Q: What does ωB97M-V//r2SCAN+rVV10 give for the reaction N-H* + Hf(NMe2)4 → N-Hf(NMe2)3* + HNMe2 (Hf(NMe2)4 = tetrakis(dimethylamido)hafnium) at a full inhibitor layer of CF3COOH (bound by CF3COOH + NH2* → C2O2F3* + NH3; 3.4 per nm²) on amorphous Si3N4 with 4.3 NH2 and 4.3 NH per nm² (1.16 nm² cell) (remark: not checked against measurements; its edge-sharing tetrahedra may be unusually reactive; one patch of a glass that a learned potential made; the slab has a lower form)?
A: The TS energy relative to separated reactants is 0.63 eV, the reaction barrier from the adsorbed state is 1.52 eV, the shift of the transition-state energy by the inhibitor, inhibited less uninhibited surface, each at its best site is 1.61 eV, the reaction energy to the adsorbed products, relative to the separated reactants is 0.12 eV and the reaction energy between isolated reactants and isolated products is -0.57 eV.

Q: What does rev-vdW-DF2//r2SCAN+rVV10 give for the reaction [C2H5S]* + Ru(tmm)(CO)3 → [C2H5S]Ru(tmm)(CO)2* + CO (Ru(tmm)(CO)3 = tricarbonyl(trimethylenemethane)ruthenium) at a full inhibitor layer of ethanethiol (bound by EtSH → C2H5S* + ½ H2; 6.3 per nm²) on Ru(0001) (clean surface) (surface cell area 1.57 nm²) (remark: not checked against measurements; from a constrained structure, not a true saddle)?
A: The TS energy relative to separated reactants is 5.01 eV and the reaction barrier from the adsorbed state is 5.29 eV.

Task: estimate the HSE06-D3(BJ)//r2SCAN+rVV10 result for the reaction O-H* + Ru(EtCp)2 → O-Ru(EtCp)* + EtCpH (Ru(EtCp)2 = bis(ethylcyclopentadienyl)ruthenium) at a full inhibitor layer of acetylacetone (enol) (bound by Hacac + OH* → C5H7O2* + H2O; 2.0 per nm²) on amorphous TiO2 with 4.1 OH per 100 Å² of surface (surface cell area 1.46 nm²) (remark: not checked against measurements; from a constrained structure, not a true saddle; one patch of a glass that a learned potential made).
Answer: TS energy relative to separated reactants 2.07 eV, reaction barrier from the adsorbed state 3.35 eV and shift of the transition-state energy by the inhibitor, inhibited less uninhibited surface, each at its best site 1.73 eV

Q: What does optB88-vdW//r2SCAN+rVV10 give for the reaction [C2H5S]* + Ru(EtCp)2 → EtCp* + [C2H5S]Ru(EtCp) (Ru(EtCp)2 = bis(ethylcyclopentadienyl)ruthenium) at a full inhibitor layer of ethanethiol (bound by EtSH → C2H5S* + ½ H2; 6.1 per nm²) on Cu(111) (clean surface) (surface cell area 1.48 nm²) (remark: not checked against measurements; a higher saddle may lie on the way; a surface atom is drawn up, over an unknown barrier; an inhibitor lifts off the surface, over an unknown barrier; from a constrained structure, not a true saddle)?
A: The TS energy relative to separated reactants is 2.94 eV and the reaction barrier from the adsorbed state is 3.56 eV.

Task: estimate the r2SCAN on r2SCAN+rVV10 geometries result for the reaction B-N + HF → B-F + H-N of one molecule with one B-N bond in amorphous SiBCN with 8% H (modelled as Si28B24N54C8H10) (at one 1.51 Å bond picked as typical, with the attacked B bonded to 2 N and 1 C, and the leaving N to 1 B and 2 Si at angles of 124° and 140° to the bond) (remark: barely checked against measurements; the glass is a bond-switching model; this glass's gap and easiest reactions may be those of defects; probably about 0.2 eV too low, to judge by coupled cluster on molecules; the attacked bond doesn't fully break).
Answer: TS energy (relative to the isolated molecule and bare glass) 0.85 eV and activation barrier ΔE‡ referenced to the molecule's most stable precursor state at the bond 0.43 eV

Task: estimate the r2SCAN on r2SCAN+rVV10 geometries result for the reaction Si-O + H2O → Si-OH + H-O of one molecule with one Si-O bond in amorphous MgSiO3 (lowest found in a search over such bonds) (remark: barely checked against measurements; a learned potential made the glass; probably about 0.2 eV too low, to judge by coupled cluster on molecules; the search is unsure in glasses with a metal; the attacked bond doesn't fully break).
Answer: TS energy (relative to the isolated molecule and bare glass) 0.13 eV

Task: estimate the r2SCAN on r2SCAN+rVV10 geometries result for the reaction Si-N + H2 → Si-H + H-N of one molecule with one Si-N bond in amorphous phase of Si2N2O (min. found across such bonds) (remark: barely checked against measurements; a learned potential made the glass; probably about 0.2 eV too low, to judge by coupled cluster on molecules).
Answer: TS energy (relative to the isolated molecule and bare glass) 1.18 eV

Task: estimate the r2SCAN+rVV10 result for the reaction Mo(CO)6 → Mo(CO)5* + CO* at a full inhibitor layer of trimethoxy(propyl)silane (bound by Si(nPr)(OMe)3 → SiC5H13O2* + CH2O* + ½ H2; 2.0 per nm²), less one molecule per cell, on Mo(110) (clean surface) (surface cell area 1.54 nm²) (remark: not checked against measurements; from a constrained structure, not a true saddle; the inhibitors move aside, over an unknown barrier).
Answer: TS energy relative to separated reactants -5.59 eV and shift of the transition-state energy by the inhibitor, inhibited less uninhibited surface, each at its best site -0.28 eV

Task: estimate the r2SCAN+rVV10 result for the reaction O-H* + Hf(NMe2)4 → O-Hf(NMe2)3* + HNMe2 (Hf(NMe2)4 = tetrakis(dimethylamido)hafnium) at a full inhibitor layer of butylphosphonic acid (bound by BuPO3H2 + OH* → PC4H10O3* + H2O; 4.5 per nm²) on monoclinic ZrO2(-111), hydroxylated (4.5 bridging OH per nm²) (surface cell area 1.33 nm²) (remark: not checked against measurements; from a constrained structure, not a true saddle; the reference layer relaxed to a lower form).
Answer: TS energy relative to separated reactants 10.19 eV, reaction barrier from the adsorbed state 10.96 eV and shift of the transition-state energy by the inhibitor, inhibited less uninhibited surface, each at its best site 12.67 eV

Q: What does r2SCAN on r2SCAN+rVV10 geometries give for the reaction Si-O + H2O → Si-OH + H-O of one molecule with one Si-O bond in OH-containing amorphous SiO2 (OH/Si molar ratio 1/6, cell composition Si36O75H6) (min. found across such bonds) (remark: barely checked against measurements; the glass is a bond-switching model; probably about 0.2 eV too low, to judge by coupled cluster on molecules)?
A: The TS energy (relative to the isolated molecule and bare glass) is 0.48 eV.

Task: estimate the PBE0-D3(BJ) on r2SCAN+rVV10 geometries result for the reaction Si-O + CH3OH → Si-OCH3 + H-O of one molecule with one Si-O bond in amorphous phase of SiO2 (one representative site, d(Si–O) = 1.62 Å, ∠Si–O–Si = 142°, attacked Si bound to 4 O, leaving O to 2 Si) (remark: barely checked against measurements; a learned potential made the glass; probably about 0.2 eV too low, to judge by coupled cluster on molecules).
Answer: TS energy (relative to the isolated molecule and bare glass) 1.41 eV and activation barrier ΔE‡ referenced to the molecule's most stable precursor state at the bond 1.87 eV

Q: What does r2SCAN+rVV10 give for the reaction AlMe2(OiPr) → AlC4H10O* + CH3* (AlMe2(OiPr) = isopropoxodimethylaluminium) at a full inhibitor layer of acetic acid (bound by AcOH → C2H3O2* + ½ H2; 7.4 per nm²) on W(110) (clean surface) (surface cell area 1.48 nm²) (remark: not checked against measurements; from a constrained structure, not a true saddle)?
A: The TS energy relative to separated reactants is 5.89 eV, the reaction barrier from the adsorbed state is 7.39 eV and the shift of the transition-state energy by the inhibitor, inhibited less uninhibited surface, each at its best site is 8.87 eV.

Task: estimate the r2SCAN+rVV10 result for the reaction O-H* + MoCl5 → O-MoCl4* + HCl at a full inhibitor layer of dichlorodimethylsilane (bound by SiMe2Cl2 + H* → SiC2H6Cl* + HCl; 3.6 per nm²), less one molecule per cell, on amorphous Al2O3 with 7.2 OH per 100 Å² of surface (surface cell area 1.11 nm²) (remark: not checked against measurements; one patch of a glass that a learned potential made; the slab has a lower form).
Answer: TS energy relative to separated reactants 0.54 eV, reaction barrier from the adsorbed state 1.18 eV, shift of the transition-state energy by the inhibitor, inhibited less uninhibited surface, each at its best site 1.85 eV, reaction energy to the adsorbed products, relative to the separated reactants -0.02 eV and reaction energy between isolated reactants and isolated products -0.36 eV

Q: What does r2SCAN+rVV10 give for the reaction Si-CH3 + HF → Si-F + CH4 of one molecule with one Si-CH3 bond in amorphous SiC:H with a hydrogen content of 42 at.% (simulation cell Si40C44H60) (at one 1.89 Å bond picked for a low product, with the attacked Si bonded to 4 C, and the leaving C to 3 H and 1 Si at angles of 104°, 109° and 122° to the bond) (remark: barely checked against measurements; the glass is a bond-switching model; probably about 0.2 eV too low, to judge by coupled cluster on molecules)?
A: The TS energy (relative to the isolated molecule and bare glass) is 1.42 eV and the activation barrier ΔE‡ referenced to the molecule's most stable precursor state at the bond is 1.87 eV.

Task: estimate the HSE06-D3(BJ)//r2SCAN+rVV10 result for the reaction O-H* + Ru(EtCp)2 → O-Ru(EtCp)* + EtCpH (Ru(EtCp)2 = bis(ethylcyclopentadienyl)ruthenium) at a full inhibitor layer of bis(dimethylamino)dimethylsilane (bound by SiMe2(NMe2)2 + H* → SiC4H12N* + C2H7N; 1.7 per nm²) on amorphous HfO2 with 6.7 OH per 100 Å² of surface (surface cell area 1.19 nm²) (remark: not checked against measurements; a surface atom is drawn up, over an unknown barrier; an unconfirmed saddle; one patch of a glass that a learned potential made).
Answer: TS energy relative to separated reactants 3.18 eV, reaction barrier from the adsorbed state 4.08 eV and shift of the transition-state energy by the inhibitor, inhibited less uninhibited surface, each at its best site 2.45 eV

Q: What does PBE0-D3(BJ) on r2SCAN+rVV10 geometries give for the reaction Si-N + H2O → Si-OH + H-N of one molecule with one Si-N bond in amorphous phase of Hf2Si2O5N2 (at one Si–N bond (1.69 Å) chosen for its low-lying transition state, where the attacked Si has 3 O and 1 N neighbors and the leaving N has 1 Si and 3 Hf, at 95°, 97° and 138° to the bond) (remark: barely checked against measurements; a learned potential made the glass; other bonds change too; probably about 0.2 eV too low, to judge by coupled cluster on molecules; the search is unsure in glasses with a metal; the attacked bond doesn't fully break)?
A: The TS energy (relative to the isolated molecule and bare glass) is 0.19 eV.

Q: What does rev-vdW-DF2//r2SCAN+rVV10 give for the reaction O-[C3H9Si]* + Hf(NMe2)4 → O-Hf(NMe2)3* + [C3H9Si]NMe2 (Hf(NMe2)4 = tetrakis(dimethylamido)hafnium) at a full inhibitor layer of (dimethylamino)trimethylsilane (bound by SiMe3(NMe2) + H* → SiC3H9* + C2H7N; 3.9 per nm²) on amorphous Ta2O5 with 4.7 OH per 100 Å² of surface (surface cell area 1.27 nm²) (remark: not checked against measurements; from a constrained structure, not a true saddle; one patch of a glass that a learned potential made; the slab has a lower form)?
A: The TS energy relative to separated reactants is 2.69 eV and the reaction barrier from the adsorbed state is 3.31 eV.

Q: What does r2SCAN on r2SCAN+rVV10 geometries give for the reaction Si-N + H2 → Si-H + H-N of one molecule with one Si-N bond in hydrogenated amorphous silicon carbon nitride (SiCN:H) with 39 at.% H (model composition Si36N22C28H54) (at one 1.77 Å bond picked for a low product, with the attacked Si bonded to 1 H, 1 N and 2 C, and the leaving N to 1 H and 2 Si at angles of 114° and 121° to the bond) (remark: barely checked against measurements; the glass is a bond-switching model; probably about 0.2 eV too low, to judge by coupled cluster on molecules)?
A: The TS energy (relative to the isolated molecule and bare glass) is 2.25 eV and the activation barrier ΔE‡ referenced to the molecule's most stable precursor state at the bond is 2.26 eV.

Task: estimate the r2SCAN on r2SCAN+rVV10 geometries result for the reaction Si-C + HF → Si-F + H-C of one molecule with one Si-C bond in hydrogenated amorphous silicon carbon nitride (SiCN:H) with 21 at.% H (model composition Si46N32C26H28) (mean of representative bonds, n = 3) (remark: barely checked against measurements; the glass is a bond-switching model; this glass's gap and easiest reactions may be those of defects; probably about 0.2 eV too low, to judge by coupled cluster on molecules; many such bonds gave no path).
Answer: TS energy (relative to the isolated molecule and bare glass) 1.15 eV and activation barrier ΔE‡ referenced to the molecule's most stable precursor state at the bond 1.16 eV

Q: What does rev-vdW-DF2 on r2SCAN+rVV10 geometries give for the reaction Si-O + HCl → Si-Cl + H-O of one molecule with one Si-O bond in methyl-terminated OSG (SiCOH) with Me/Si = 1.0 (Si22C22O33H66 cell) (mean of representative bonds, n = 3) (remark: barely checked against measurements; the glass is a bond-switching model; probably about 0.2 eV too low, to judge by coupled cluster on molecules)?
A: The TS energy (relative to the isolated molecule and bare glass) is 1.21 eV and the activation barrier ΔE‡ referenced to the molecule's most stable precursor state at the bond is 1.54 eV.

Q: What does rev-vdW-DF2//r2SCAN+rVV10 give for the reaction Ru(dmbd)(CO)3 → Ru(dmbd)(CO)2* + CO (Ru(dmbd)(CO)3 = tricarbonyl(2,3-dimethylbutadiene)ruthenium) on amorphous MoO3 with 4.1 OH per nm² (a model of molybdenum's native oxide) (1.46 nm² cell) (remark: r2SCAN+rVV10 missed its lab check on barriers; an approximate top, which may be no true saddle; its electronic state is in doubt; one patch of a glass that a learned potential made)?
A: The TS energy relative to separated reactants is 0.28 eV.

Q: What does r2SCAN+rVV10 give for the reaction HfCl4 → HfCl3* + Cl* at a full inhibitor layer of (dimethylamino)trimethylsilane (bound by SiMe3(NMe2) + H* → SiC3H9* + C2H7N; 2.8 per nm²), less one molecule per cell, on Cu2O(100) with 5.6 bridging OH/nm² (model of native copper oxide) (surface cell area 1.43 nm²) (remark: not checked against measurements; from a constrained structure, not a true saddle)?
A: The TS energy relative to separated reactants is -1.40 eV, the reaction barrier from the adsorbed state is 0.32 eV and the shift of the transition-state energy by the inhibitor, inhibited less uninhibited surface, each at its best site is -0.17 eV.

Q: What does optB88-vdW//r2SCAN+rVV10 give for the reaction MoO2Br2 → MoO2Br* + Br* at a full inhibitor layer of butanethiol (bound by BuSH → C4H9S* + ½ H2; 5.6 per nm²) on clean TiN (100) facet (surface cell area 1.78 nm²) (remark: not checked against measurements; from a constrained structure, not a true saddle; other bonds change too; the inhibitors move aside, over an unknown barrier; the reference layer relaxed to a lower form; the top may be a constrained point on the way into the layer)?
A: The TS energy relative to separated reactants is 0.86 eV and the shift of the transition-state energy by the inhibitor, inhibited less uninhibited surface, each at its best site is 4.57 eV.

Q: What does r2SCAN+rVV10 give for the reaction Si-H* + MoOCl4 → Si-MoOCl3* + HCl on 4H-SiC(0001), with one H on each top Si atom (0.98 nm² cell) (remark: this method missed its lab check on barriers; a lower path may exist; a spin crossing wasn't calculated; on the hexagonally stacked one of this polytype's two terraces)?
A: The TS energy relative to separated reactants is 2.23 eV.

Q: What does rev-vdW-DF2//r2SCAN+rVV10 give for the reaction Ru(EtCp)2 → C14H17Ru* + H* (by C-H scission; Ru(EtCp)2 = bis(ethylcyclopentadienyl)ruthenium) at a full inhibitor layer of butanethiol (bound by BuSH + OH* → C4H9S* + H2O; 5.7 per nm²) on native cobalt oxide, modelled as wurtzite CoO(0001) with 5.7 bridging OH/nm² (surface cell area 1.40 nm²) (remark: not checked against measurements; from a constrained structure, not a true saddle; this method nearly closes the oxide's gap)?
A: The TS energy relative to separated reactants is 6.33 eV, the reaction barrier from the adsorbed state is 6.78 eV and the shift of the transition-state energy by the inhibitor, inhibited less uninhibited surface, each at its best site is 6.13 eV.

Task: estimate the PBE0-D3(BJ) on r2SCAN+rVV10 geometries result for the reaction Si-C + NH3 → Si-NH2 + H-C of one molecule with one Si-C bond in amorphous SiOCN with 11% H (modelled as Si40O40N18C10H14) (at one 1.89 Å bond picked for a low transition state, with the attacked Si bonded to 2 O, 1 N and 1 C, and the leaving C to 2 H and 2 Si at angles of 101°, 111° and 118° to the bond) (remark: barely checked against measurements; the glass is a bond-switching model; probably about 0.2 eV too low, to judge by coupled cluster on molecules).
Answer: TS energy (relative to the isolated molecule and bare glass) 1.05 eV and activation barrier ΔE‡ referenced to the molecule's most stable precursor state at the bond 1.24 eV

Q: What does rev-vdW-DF2 on r2SCAN+rVV10 geometries give for the reaction Si-O + H2O → Si-OH + H-O of one molecule with one Si-O bond in amorphous La2Si2O7 (mean over 3 typical bonds) (remark: barely checked against measurements; a learned potential made the glass; probably about 0.2 eV too low, to judge by coupled cluster on molecules; the search is unsure in glasses with a metal; at some sites the attacked bond doesn't fully break; a higher saddle may lie on the way; at some sites a higher saddle may lie on the way)?
A: The TS energy (relative to the isolated molecule and bare glass) is 1.08 eV.

Task: estimate the r2SCAN on r2SCAN+rVV10 geometries result for the reaction Ta-N + H2O → Ta-OH + H-N of one molecule with one Ta-N bond in amorphous Ta3N5 (at one 1.93 Å bond picked for a low transition state and for a low product, with the attacked Ta bonded to 6 N, and the leaving N to 2 Ta at an angle of 145° to the bond) (remark: barely checked against measurements; a learned potential made the glass; other bonds change too; probably about 0.2 eV too low, to judge by coupled cluster on molecules; the search is unsure in glasses with a metal; the attacked bond doesn't fully break).
Answer: TS energy (relative to the isolated molecule and bare glass) -0.14 eV

Task: estimate the rev-vdW-DF2 on r2SCAN+rVV10 geometries result for the reaction B-O + HCl → B-Cl + H-O of one molecule with one B-O bond in BPSG dielectric containing three boron and two phosphorus atoms per 14 silicon atoms (represented by Si28B6P4O75) (one scissile bond (1.37 Å, chosen for a low TS), attacked B center bound to 3 O, leaving-group O to 1 B and 1 Si at 118° to the scissile bond) (remark: barely checked against measurements; the glass is a bond-switching model; probably about 0.2 eV too low, to judge by coupled cluster on molecules; the attacked bond doesn't fully break).
Answer: TS energy (relative to the isolated molecule and bare glass) 0.77 eV and activation barrier ΔE‡ referenced to the molecule's most stable precursor state at the bond 1.27 eV

Q: What does rev-vdW-DF2//r2SCAN+rVV10 give for the reaction MoO2Cl2 → MoOCl2* + O* at a full inhibitor layer of aniline (bound by aniline → C6H6N* + H*; 4.5 per nm²) on clean (001) surface of C54-TiSi2 (surface cell area 1.57 nm²) (remark: not checked against measurements; the slab has a lower form; the top may be a constrained point on the way into the layer)?
A: The TS energy relative to separated reactants is 1.02 eV and the shift of the transition-state energy by the inhibitor, inhibited less uninhibited surface, each at its best site is 5.90 eV.

Q: What does rev-vdW-DF2 on r2SCAN+rVV10 geometries give for the reaction Si-C + H2 → Si-H + H-C of one molecule with one Si-C bond in organosilicate glass (SiCOH) with CH2 as a quarter of its bridges (modelled as Si32C16O48H32) (mean over 3 typical bonds) (remark: barely checked against measurements; the glass is a bond-switching model; probably about 0.2 eV too low, to judge by coupled cluster on molecules)?
A: The TS energy (relative to the isolated molecule and bare glass) is 2.95 eV and the activation barrier ΔE‡ referenced to the molecule's most stable precursor state at the bond is 3.02 eV.

Task: estimate the rev-vdW-DF2//r2SCAN+rVV10 result for the reaction MoCl5 → MoCl4* + Cl* at a full inhibitor layer of (dimethylamino)trimethylsilane (bound by SiMe3(NMe2) → SiC5H14N* + ½ H2; 1.8 per nm²) on Pt(111) (clean surface) (surface cell area 1.67 nm²) (remark: not checked against measurements; an unconfirmed saddle; its electronic state is in doubt; the inhibitors move aside, over an unknown barrier).
Answer: TS energy relative to separated reactants -1.29 eV, reaction barrier from the adsorbed state 0.18 eV and shift of the transition-state energy by the inhibitor, inhibited less uninhibited surface, each at its best site 1.07 eV